Simulation summary

Cs2AgAuO2 in C2/m, #12, 1:1 superlattice by r2SCAN → Au–neighbour distance averaged over the 2 closest atoms 2.025 Å, Ag–neighbour distance averaged over the 2 closest atoms 2.062 Å